Simulation summary

With r2SCAN+rVV10, we obtain for Br6Li2Te in P-31m an energy separation ΔE to the next valence band of 0.57 eV.
Calculations on C10H8N2O2S2Sn in P-1 with r2SCAN+rVV10 yield an energy separation ΔE to the next valence band of 0.09 eV.
Calculations on BeCaCl5K in C2/c with r2SCAN+rVV10 yield an energy separation ΔE to the next valence band of 0.00 eV.
Calculations on Ca3In2N4 in C2/c with r²SCAN yield an energy separation ΔE to the next valence band of 0.18 eV.
Calculations on O3RaSn in Pm-3m with r²SCAN yield an energy separation ΔE to the next valence band of 0.00 eV.
Calculations on Ca2Mo2O12Ra3Sr in P-4m2 with r²SCAN yield an energy separation ΔE to the next valence band of 0.00 eV.
Calculations on Br4CsLiSr in P2_1/m with r2SCAN+rVV10 yield an energy separation ΔE to the next valence band of 0.04 eV.
With r2SCAN+rVV10, we obtain for LaSe6Tl3Y2 in C2/m an energy separation ΔE to the next valence band of 1.01 eV.
Calculations on RbK2Tl3I6 in C2/m with r2SCAN+rVV10 yield an energy separation ΔE to the next valence band of 0.04 eV.
With r2SCAN+rVV10, we obtain for Cs2Mg(SCN)4·2H2O in C2/c an energy separation ΔE to the next valence band of 0.00 eV.
With r²SCAN, we obtain for As2KO5Rb3 in Cm an energy separation ΔE to the next valence band of 0.40 eV.
Calculations on RbLiSO3·2H2O in Cm with r²SCAN yield an energy separation ΔE to the next valence band of 0.93 eV.
Calculations on Ba2NbO6Y in I4/m with r²SCAN yield an energy separation ΔE to the next valence band of 0.00 eV.
With r2SCAN+rVV10, we obtain for HNbSSe in R3m an energy separation ΔE to the next valence band of 0.78 eV.
Calculations on Zn2P3Cl in C2/c with r²SCAN yield an energy separation ΔE to the next valence band of 0.39 eV.
Calculations on FrK2Ag3Bi2 in R-3m with r2SCAN+rVV10 yield an energy separation ΔE to the next valence band of 0.00 eV.
Calculations on C5K2N8O9 in P-1 with r²SCAN yield an energy separation ΔE to the next valence band of 0.07 eV.
With r2SCAN+rVV10, we obtain for Cl7P in P-42_1m an energy separation ΔE to the next valence band of 0.00 eV.
With r2SCAN+rVV10, we obtain for AgCl2Cs in P4/nmm an energy separation ΔE to the next valence band of 0.00 eV.
Calculations on K3NaP2O6F2 in P-3m1 with r²SCAN yield an energy separation ΔE to the next valence band of 0.06 eV.
With r2SCAN+rVV10, we obtain for C22H14O in P-1 an energy separation ΔE to the next valence band of 0.03 eV.
With r²SCAN, we obtain for α-Sm2S3 in Pnma an energy separation ΔE to the next valence band of 0.00 eV.
Calculations on C8H7N3O2 in P-1 with r2SCAN+rVV10 yield an energy separation ΔE to the next valence band of 0.19 eV.
Calculations on BaO6PbTe in P312 with r²SCAN yield an energy separation ΔE to the next valence band of 0.00 eV.
Calculations on CuHfInTe3 in Cmcm with r2SCAN+rVV10 yield an energy separation ΔE to the next valence band of 0.02 eV.
Calculations on CaIrO3-type F3MgNa with r²SCAN yield an energy separation ΔE to the next valence band of 0.00 eV.
With r²SCAN, we obtain for B2 AuCs an energy separation ΔE to the next valence band of 1.85 eV.
With r²SCAN, we obtain for GaNiTa in F-43m an energy separation ΔE to the next valence band of 0.00 eV.
With r²SCAN, we obtain for N6Na3Pa2Ta in C2/m an energy separation ΔE to the next valence band of 0.02 eV.
Calculations on GeIn2Te in I-42d with r2SCAN+rVV10 yield an energy separation ΔE to the next valence band of 0.00 eV.
Calculations on K2Ag2SiS4 in Fddd with r²SCAN yield an energy separation ΔE to the next valence band of 0.10 eV.
With r²SCAN, we obtain for In3O8PbRb3 in R-3m an energy separation ΔE to the next valence band of 0.00 eV.